Q: What does r²SCAN give for Sr2MnPd3Sb4 (space group P-4m2, no. 115)?
A: The quadrupole coupling size (Mn) is 3.37 MHz and the highest NQR line (Mn) is 1.01 MHz.

Task: estimate the r²SCAN result for Sc2ZrGa (space group P4/mmm, no. 123).
Answer: quadrupole coupling size (Zr) 5.27 MHz, highest NQR line (Zr) 1.58 MHz, field gradient Vzz (Ga) 1.17 ×10²¹ V/m², field gradient's asymmetry (Ga) 0.00, quadrupole coupling size (Ga) 4.86 MHz and highest NQR line (Ga) 2.43 MHz

Task: estimate the r2SCAN+rVV10 result for Ba2InN (space group Cmcm, no. 63).
Answer: quadrupole coupling size (N) 0.218 MHz and highest NQR line (N) 0.210 MHz

Q: What does r2SCAN+rVV10 give for C4H8ClCuOS (space group P2_1/c, no. 14)?
A: The quadrupole coupling size (O) is 11.4 MHz, the highest NQR line (O) is 3.06 MHz, the field gradient Vzz (S) is -16.9 ×10²¹ V/m², the field gradient's asymmetry (S) is 0.60, the quadrupole coupling size (S) is 28.4 MHz and the highest NQR line (S) is 15.0 MHz.

Task: estimate the r2SCAN+rVV10 result for C8H3NOS2 (space group P2_1/c, no. 14).
Answer: quadrupole coupling size (N) 4.01 MHz and highest NQR line (N) 3.18 MHz

Q: What does r2SCAN+U give for BaLa2NiO5 (space group Immm, no. 71)?
A: The quadrupole coupling size (La) is 61.2 MHz, the highest NQR line (La) is 12.9 MHz, the field gradient Vzz (Ni) is -10.4 ×10²¹ V/m², the field gradient's asymmetry (Ni) is 0.07, the quadrupole coupling size (Ni) is 40.6 MHz and the highest NQR line (Ni) is 20.3 MHz.

Task: estimate the r²SCAN result for ZrTiNb3 (space group Cmcm, no. 63).
Answer: quadrupole coupling size (Ti) 1.22 MHz and highest NQR line (Ti) 0.253 MHz

Task: estimate the r²SCAN result for LaPdAl2 (space group Cmcm).
Answer: quadrupole coupling size (Pd) 30.6 MHz and highest NQR line (Pd) 9.13 MHz

Q: What does r²SCAN give for Sc3O3(AsO4) (space group R3m)?
A: The quadrupole coupling size (As) is 39.0 MHz and the highest NQR line (As) is 19.5 MHz.

Task: estimate the r2SCAN+rVV10 result for BiAlS2 (space group P3m1, no. 156).
Answer: quadrupole coupling size (Al) 0.825 MHz and highest NQR line (Al) 0.248 MHz

Task: estimate the r²SCAN result for BiAlTaO6 (space group P312).
Answer: quadrupole coupling size (Al) 0.771 MHz, highest NQR line (Al) 0.231 MHz, field gradient Vzz (Ta) 18.3 ×10²¹ V/m², field gradient's asymmetry (Ta) 0.00, quadrupole coupling size (Ta) 1404 MHz and highest NQR line (Ta) 301 MHz

Task: estimate the r2SCAN+rVV10 result for BaCaSe2 (space group P4/nmm).
Answer: quadrupole coupling size (Ca) 2.23 MHz and highest NQR line (Ca) 0.478 MHz

Q: What does r²SCAN give for NiZn2Al (space group Pmmn)?
A: The quadrupole coupling size (Zn) is 2.50 MHz, the highest NQR line (Zn) is 0.695 MHz, the field gradient Vzz (Al) is 1.01 ×10²¹ V/m², the field gradient's asymmetry (Al) is 0.52, the quadrupole coupling size (Al) is 3.57 MHz and the highest NQR line (Al) is 1.02 MHz.

Q: What does r2SCAN+rVV10 give for C16H17NO2S (space group P-1, no. 2)?
A: The quadrupole coupling size (S) is 5.11 MHz and the highest NQR line (S) is 2.62 MHz.

Task: estimate the r²SCAN result for Zr2TaZn (space group P4/mmm, no. 123).
Answer: quadrupole coupling size (Ta) 1618 MHz, highest NQR line (Ta) 347 MHz, field gradient Vzz (Zn) -1.73 ×10²¹ V/m², field gradient's asymmetry (Zn) 0.00, quadrupole coupling size (Zn) 5.10 MHz and highest NQR line (Zn) 1.53 MHz

Q: What does r²SCAN give for V3Cu2N (space group P4_132, no. 213)?
A: The quadrupole coupling size (Cu) is 1.45 MHz, the highest NQR line (Cu) is 0.724 MHz, the field gradient Vzz (N) is -0.36 ×10²¹ V/m², the field gradient's asymmetry (N) is 0.00, the quadrupole coupling size (N) is 0.179 MHz and the highest NQR line (N) is 0.134 MHz.

Task: estimate the r²SCAN result for ScPd14Ga (space group P4/mmm, no. 123).
Answer: quadrupole coupling size (Ga) 4.01 MHz and highest NQR line (Ga) 2.01 MHz

Q: What does r²SCAN give for Sr3TaN3 (space group P6_3/m, no. 176)?
A: The quadrupole coupling size (Ta) is 5918 MHz, the highest NQR line (Ta) is 1268 MHz, the field gradient Vzz (N) is -3.31 ×10²¹ V/m², the field gradient's asymmetry (N) is 0.94, the quadrupole coupling size (N) is 1.64 MHz and the highest NQR line (N) is 1.61 MHz.

Q: What does r²SCAN give for Cu2Au6Ga (space group P4_2/mnm, no. 136)?
A: The quadrupole coupling size (Ga) is 11.4 MHz and the highest NQR line (Ga) is 5.73 MHz.

Task: estimate the r²SCAN result for Nb2Mn3Fe (space group P6_3/mmc, no. 194).
Answer: quadrupole coupling size (Mn) 15.7 MHz, highest NQR line (Mn) 4.36 MHz, field gradient Vzz (Fe) -4.44 ×10²¹ V/m² and field gradient's asymmetry (Fe) 0.10

Q: What does r2SCAN+rVV10 give for PdMo(NH3)4O4 (space group I4_1/amd, no. 141)?
A: The quadrupole coupling size (O) is 0.698 MHz, the highest NQR line (O) is 0.208 MHz, the field gradient Vzz (N) is -2.77 ×10²¹ V/m², the field gradient's asymmetry (N) is 0.10, the quadrupole coupling size (N) is 1.37 MHz and the highest NQR line (N) is 1.06 MHz.

Q: What does r²SCAN give for MgHfZnGa (space group Pmmm, no. 47)?
A: The quadrupole coupling size (Hf) is 577 MHz, the highest NQR line (Hf) is 121 MHz, the field gradient Vzz (Zn) is 5.21 ×10²¹ V/m², the field gradient's asymmetry (Zn) is 0.60, the quadrupole coupling size (Zn) is 15.4 MHz and the highest NQR line (Zn) is 4.34 MHz.

Task: estimate the r²SCAN result for CaGeO3 (space group R-3, no. 148).
Answer: quadrupole coupling size (Ge) 3.92 MHz, highest NQR line (Ge) 0.653 MHz, field gradient Vzz (O) 7.04 ×10²¹ V/m², field gradient's asymmetry (O) 0.87, quadrupole coupling size (O) 4.36 MHz and highest NQR line (O) 1.18 MHz

Task: estimate the r²SCAN result for CaCu2F8 (space group I422, no. 97).
Answer: quadrupole coupling size (Cu) 129 MHz, highest NQR line (Cu) 64.4 MHz, field gradient Vzz (F) 20.6 ×10²¹ V/m² and field gradient's asymmetry (F) 0.12

Task: estimate the r²SCAN result for Mg2TiIr5B2 (space group P4/mbm).
Answer: quadrupole coupling size (Ti) 13.4 MHz, highest NQR line (Ti) 2.87 MHz, field gradient Vzz (B) 0.21 ×10²¹ V/m², field gradient's asymmetry (B) 0.69, quadrupole coupling size (B) 0.209 MHz and highest NQR line (B) 0.112 MHz

Q: What does r²SCAN give for Li3Ba2NbN4 (space group C2/c)?
A: The quadrupole coupling size (Nb) is 11.0 MHz and the highest NQR line (Nb) is 1.81 MHz.

Task: estimate the r2SCAN+rVV10 result for LaHfSb (space group I4/mmm, no. 139).
Answer: quadrupole coupling size (Hf) 628 MHz, highest NQR line (Hf) 120 MHz, field gradient Vzz (Sb) 2.21 ×10²¹ V/m², field gradient's asymmetry (Sb) 0.00, quadrupole coupling size (Sb) 29.1 MHz and highest NQR line (Sb) 8.72 MHz

Q: What does r²SCAN give for BaGe2F6 (space group C2/c, no. 15)?
A: The quadrupole coupling size (Ge) is 92.6 MHz and the highest NQR line (Ge) is 15.4 MHz.

Q: What does r²SCAN give for Y2ScZrN4 (space group P2/m, no. 10)?
A: The quadrupole coupling size (Zr) is 6.67 MHz and the highest NQR line (Zr) is 1.77 MHz.

Q: What does r²SCAN give for Hf3Tc2In (space group P4/mmm, no. 123)?
A: The quadrupole coupling size (In) is 45.8 MHz and the highest NQR line (In) is 7.63 MHz.

Q: What does r2SCAN+rVV10 give for Eu2AsI (space group R-3m, no. 166)?
A: The quadrupole coupling size (As) is 21.0 MHz, the highest NQR line (As) is 10.5 MHz, the field gradient Vzz (I) is 0.10 ×10²¹ V/m², the field gradient's asymmetry (I) is 0.00, the quadrupole coupling size (I) is 1.73 MHz and the highest NQR line (I) is 0.518 MHz.

Task: estimate the r²SCAN result for CaRuIn4 (space group Pmma, no. 51).
Answer: quadrupole coupling size (Ru) 47.2 MHz and highest NQR line (Ru) 14.0 MHz